Ag3VSe3S (space group R3m, no. 160), missing vanadium atom (Va_V) by r2SCAN+rVV10 with HSE06 band edges → unpaired electron count at charge +1 0.00, unpaired electron count at charge -1 0.00, unpaired electron count at charge -2 1, unpaired electron count at charge -3 0.00, unpaired electron count at charge -4 1
SrZrO3 (space group Pnma, no. 62), Zr-on-Sr antisite defect (Zr_Sr) by r2SCAN with HSE06 band edges (remark: further charges may be stable) → unpaired electron count at charge +2 0.00, unpaired electron count at charge +1 1
K4BeP2 (space group R-3m, no. 166), interstitial Be (Be_i) by r2SCAN+rVV10 with HSE06 band edges → unpaired electron count at charge +2 0.00, unpaired electron count at charge +1 1, unpaired electron count at charge 0 0.00
sinoite (Si2ON2), Ti in an interstitial position (Ti_i) by r2SCAN with HSE06 band edges → unpaired electron count at charge +3 1, unpaired electron count at charge +2 2, unpaired electron count at charge +1 3, unpaired electron count at charge 0 2, unpaired electron count at charge -1 3, unpaired electron count at charge -2 0.00
SrCuSb (space group P63/mmc, no. 194), Sr-site La (La_Sr) by r2SCAN+rVV10 with HSE06 band edges → unpaired electron count at charge +1 0.00, unpaired electron count at charge 0 1
CsTbZnSe3 (space group Cmcm, no. 63), Zn-site Li (Li_Zn) by r2SCAN+rVV10 with HSE06 band edges (remark: further charges may be stable) → unpaired electron count at charge 0 1, unpaired electron count at charge -1 0.00
In2TiO5 (space group Pnma, no. 62), In-on-Ti antisite defect (In_Ti) by r2SCAN with HSE06 band edges → unpaired electron count at charge +2 1, unpaired electron count at charge +1 0.00, unpaired electron count at charge 0 1, unpaired electron count at charge -1 0.00
SrBi2Nb2O9 (space group Cmc21), Cr on Nb's site by r2SCAN with HSE06 band edges → unpaired electron count at charge +1 0.00, unpaired electron count at charge 0 1, unpaired electron count at charge -1 2, unpaired electron count at charge -2 3
RbLuO2 (space group R-3m, no. 166), Lu-site Ce (Ce_Lu) by r2SCAN with HSE06 band edges → unpaired electron count at charge +1 0.00, unpaired electron count at charge 0 1
C4H6AgN3 (space group I-42d, no. 122), missing N atom (V_N), Wyckoff 8d, x = 0.02, y = 0.25, z = 0.12 by r2SCAN+rVV10 with HSE06 band edges → unpaired electron count at charge +1 0.00, unpaired electron count at charge 0 1, unpaired electron count at charge -1 0.00
SrC2O2N2 (space group R3c, no. 161), missing O atom (V_O), on the 18b lattice site at 0.17, 0.42, 0.54 by r2SCAN with HSE06 band edges (remark: further charges may be stable) → unpaired electron count at charge +2 0.00, unpaired electron count at charge +1 1, unpaired electron count at charge 0 0.00, unpaired electron count at charge -1 1, unpaired electron count at charge -2 0.00
Mg3TeSe2 (space group Cc, no. 9), missing Mg atom (V_Mg), at (0.03, 0.41, 0.02), Wyckoff 4a by r2SCAN+rVV10 with HSE06 band edges → unpaired electron count at charge +2 0.00, unpaired electron count at charge 0 0.00, unpaired electron count at charge -1 1, unpaired electron count at charge -2 0.00
ilmenite-type ZnSnO3 (space group R-3), Sn vacancy by r2SCAN with HSE06 band edges (remark: further charges may be stable) → unpaired electron count at charge +1 1, unpaired electron count at charge 0 2, unpaired electron count at charge -2 0.00, unpaired electron count at charge -3 1, unpaired electron count at charge -4 0.00
LaAg3P2S8 (space group C2/c, no. 15), missing S atom (V_S), 8f site at (0.13, 0.05, 0.02) by r2SCAN with HSE06 band edges (remark: further charges may be stable) → unpaired electron count at charge +2 0.00, unpaired electron count at charge +1 1, unpaired electron count at charge 0 0.00
coesite (SiO2) (space group C2/c), interstitial Si by r2SCAN with HSE06 band edges → unpaired electron count at charge -2 0.00
MgP2O6 (space group C2/c, no. 15), missing O atom (V_O), 8f site at (0.03, 0.38, 0.4) by r2SCAN with HSE06 band edges (remark: further charges may be stable) → unpaired electron count at charge +2 0.00, unpaired electron count at charge +1 1, unpaired electron count at charge 0 0.00
Mg6SeS5 (space group C2/m, no. 12), Mg-site Li (Li_Mg), Wyck. 4i, x/a = 0.26, y/b = 0, z/c = 0.75 by r2SCAN with HSE06 band edges (remark: further charges may be stable) → unpaired electron count at charge 0 1, unpaired electron count at charge -1 0.00
K2ZrGe2O7 (space group C2/c, no. 15), Zr-on-Ge antisite defect (Zr_Ge) by r2SCAN with HSE06 band edges → unpaired electron count at charge +1 1, unpaired electron count at charge 0 0.00, unpaired electron count at charge -2 0.00
Mg2HgSe3 (space group Cc, no. 9), Mg-site Li (Li_Mg), at (0.0, 0.25, 0.5), Wyckoff 4a by r2SCAN+rVV10 with HSE06 band edges → unpaired electron count at charge +1 0.00, unpaired electron count at charge 0 1, unpaired electron count at charge -1 0.00
GaAl3O6 (space group P-1, no. 2), O-site N (N_O), Wyck. 2i, x/a = 0.26, y/b = 0.51, z/c = 0.0 by r2SCAN with HSE06 band edges → unpaired electron count at charge +1 0.00, unpaired electron count at charge 0 1, unpaired electron count at charge -1 0.00
wurtzite GaN (space group P63mc), interstitial Cl by r2SCAN with HSE06 band edges (remark: further charges may be stable) → unpaired electron count at charge +1 0.00, unpaired electron count at charge 0 1
MgSn(BO3)2 (space group R-3, no. 148), O-site N (N_O) by r2SCAN with HSE06 band edges → unpaired electron count at charge +3 0.00, unpaired electron count at charge +2 1, unpaired electron count at charge +1 0.00, unpaired electron count at charge 0 1, unpaired electron count at charge -1 0.00
HfSiO4 (space group I41/amd, no. 141), missing Hf atom (V_Hf) by r2SCAN with HSE06 band edges → unpaired electron count at charge -3 1, unpaired electron count at charge -4 0.00
BaAl4S7 (space group Pmn21, no. 31), S-site N (N_S), on the 4b lattice site at 0.25, 0.17, 0.03 by r2SCAN with HSE06 band edges (remark: further charges may be stable) → unpaired electron count at charge 0 1, unpaired electron count at charge -1 0.00
Li5TaO5 (space group C2/m, no. 12), Ta-site Ti (Ti_Ta) by r2SCAN with HSE06 band edges → unpaired electron count at charge +1 0.00, unpaired electron count at charge 0 1, unpaired electron count at charge -1 0.00, unpaired electron count at charge -2 1
CaAl4S7 (space group Pmn21, no. 31), Al-on-Ca antisite defect (Al_Ca) by r2SCAN with HSE06 band edges → unpaired electron count at charge +1 0.00, unpaired electron count at charge 0 1, unpaired electron count at charge -1 0.00
FeSi4As4 (space group P1), Si vacancy, site 1a at 0.24 0.35 0.44 by r2SCAN with HSE06 band edges (remark: further charges may be stable) → unpaired electron count at charge +1 1, unpaired electron count at charge -1 1, unpaired electron count at charge -3 1
GaS (space group P-6m2, no. 187), S-site N (N_S), Wyckoff 2i, x = 2/3, y = 1/3, z = 0.15 by r2SCAN+rVV10 with HSE06 band edges → unpaired electron count at charge 0 1, unpaired electron count at charge -1 0.00
rock-salt BaSe, missing Se atom (V_Se) by r2SCAN+rVV10 with HSE06 band edges (remark: further charges may be stable) → unpaired electron count at charge +2 0.00, unpaired electron count at charge +1 1, unpaired electron count at charge 0 0.00
diamond cubic Si, substitutional Pt atom (Pt_Si) by r2SCAN with HSE06 band edges → unpaired electron count at charge +1 1, unpaired electron count at charge 0 0.00, unpaired electron count at charge -1 1
InAlP2 (space group P-4m2, no. 115), missing P atom (V_P) by r2SCAN with HSE06 band edges → unpaired electron count at charge +3 0.00, unpaired electron count at charge +1 0.00, unpaired electron count at charge 0 1, unpaired electron count at charge -1 0.00, unpaired electron count at charge -2 1
wolframite-type GaTaO4 (space group P2/c), O vacancy, site 4g at 0.23 0.11 0.92 by r2SCAN with HSE06 band edges → unpaired electron count at charge +2 0.00, unpaired electron count at charge 0 0.00, unpaired electron count at charge -1 1, unpaired electron count at charge -2 0.00